compound  symmetry  system  theory  remark  result  measured
In7P3As4  Imm2  neutral As interstitial, 28-atom cell  hybrid DFT (HSE06)  -  computed widest DOS gap near the Fermi level E<sub>F</sub> 0.363 eV; computed energy gap between occupied and unoccupied states 0.000 eV  -
Al<sub>6</sub>CoNi  P-6m2  Pt-on-Ni substitution, site fraction 1/4  DFT (r2SCAN)  -  unit cell dimension a 4.155 Å; cell parameter along the c axis 7.542 Å; mean distance between the dopant and its 11 nearest neighbours 2.655 Å; volumetric strain based on volume per atom 1.575 %  -
Ca<sub>2</sub>Pd<sub>3</sub>Sb (10-10) surface  P6<sub>3</sub>/mmc  thickness t = 4.8 Å  DFT (r2SCAN)  -  vacuum work function 3.05 eV  -
K<sub>2</sub>LiSb  Cmcm  -  DFT (PBEsol)  -  computed band gap 0.86 eV  -
Sc2CS  P63/mmc  As substituting for S, 1 in 8  DFT (r2SCAN)  -  unit cell dimension a 3.449 Å; cell parameter along the c axis 12.01 Å; mean distance between the dopant and its 6 nearest neighbours 2.691 Å; volumetric strain based on volume per atom 0.810 %  -
AuCaSb (10-10) surface  P6<sub>3</sub>mc  thickness t = 8.1 Å  DFT (r2SCAN)  -  computed band gap 0.54 eV  -
FeIn<sub>8</sub>La<sub>2</sub>  P4/mmm  Ni-on-Fe substitution, site fraction 1/4  r2SCAN+rVV10  not the ground state  mean density of states in a window of roughly ±0.4 eV centred on E<sub>F</sub> 0.460 states/eV per atom; degree of spin polarisation around E<sub>F</sub> -8.73 %; largest on-site spin moment 2.671 μ_B  -
cadmium selenide (CdSe)  P4<sub>2</sub>/mnm  (001) surface plane, thickness t = 6.5 Å  hybrid DFT (HSE06)  -  VBM depth below vacuum 6.06 eV  CdSe (P63mc): ionisation energy 6.65 eV
Co3Pt2Ni4  C2/m  (100) surface, 11.4 Å film  HISS  doubtful: the cells may be in different spin or electronic states, so their differences needn't come from the stated change  total magnetic moment per atom 1.19 μB/atom  -
CaGaGeRh<sub>2</sub>  I4mm  -  DFT (PBEsol)  -  lowest zone-center optical phonon frequency (negative if imaginary) 128.1 cm^-1  -
Cd<sub>2</sub>S<sub>5</sub>Zn<sub>3</sub> (100) surface  C2  thickness t = 4.4 Å  PBEsol+D3(BJ)  -  VBM depth below vacuum 6.14 eV  -
Pt<sub>3</sub>Se<sub>10</sub>SnZr  P3m1  Br-on-Se substitution (site 7 of 10), site fraction 1/30  vdW-DF2  -  ΔE<sub>sub</sub> 0.08 eV  -
AgInLaSr (110) surface  F-43m  thickness t = 5.5 Å  DFT (r2SCAN)  -  mean density of states in a window of roughly ±0.2 eV centred on E<sub>F</sub> 0.902 states/eV per atom  -
Co<sub>3</sub>Fe<sub>2</sub>Ir<sub>7</sub>  Cmmm  -  HSEsol  -  average volume per atom 13.2 A^3/atom  -
Cr<sub>3</sub>MoNb<sub>2</sub>  R-3m  -  DFT (r2SCAN)  -  mean density of states in a window of roughly ±0.4 eV centred on E<sub>F</sub> 1.050 states/eV per atom; NbCr<sub>2</sub>–NbMo<sub>2</sub> mixing energy (Fd-3m endmembers as reference) 24.72 meV/atom  -
Hf<sub>2</sub>S<sub>3</sub>Se  -  Te-on-Se substitution in a sheet, site fraction 1/6  DFT (PBEsol)  -  electron affinity χ 5.26 eV  -
SrAuP  Cmc21  (100) surface, 12.0 Å film  HSE12s  -  computed band gap 0.99 eV  -
Pt2In3  P-3m1  Na substituting for In (6-fold site), 1 in 18  DFT (PBEsol)  doubtful  ΔE<sub>sub</sub> 0.37 eV  -
AuBaGaZn<sub>2</sub>  I4mm  Hf-on-Ba substitution, site fraction 1/5  DFT (PBEsol)  -  mean density of states in a window of roughly ±0.4 eV centred on E<sub>F</sub> 0.460 states/eV per atom  -
Al<sub>3</sub>Co<sub>3</sub>Li<sub>3</sub>Nb<sub>2</sub>Ta  Imm2  -  DFT (r2SCAN)  -  average volume per atom 12.9 A^3/atom  -
Se<sub>2</sub>Te<sub>2</sub>TiZr  P3m1  neutral vacant Zr site, 24-atom simulation cell  r2SCAN+D3(BJ)  -  average outward displacement of the defect's nearest neighbors 0.089 Å; largest displacement of a host atom 0.413 Å  -
ZrNbTa2SiGe  Imm2  -  DFT-LDA  -  mean density of states in a window of roughly ±0.4 eV centred on E<sub>F</sub> 0.463 states/eV per atom  -
FePdSb<sub>4</sub> (010) surface  P2<sub>1</sub>/c  thickness t = 9.5 Å  WC  doubtful: the cells may differ in a second way, such as a distortion that only some of them made, so their differences needn't come from the stated change  mean density of states in a window of roughly ±0.2 eV centred on E<sub>F</sub> 0.638 states/eV per atom  -
Al<sub>2</sub>Sc<sub>3</sub>Zn<sub>9</sub>  C2/m  neutral Zn-on-Al antisite defect, 28-atom simulation cell  DFT (r2SCAN)  -  mean density of states in a window of roughly ±0.4 eV centred on E<sub>F</sub> 0.421 states/eV per atom  -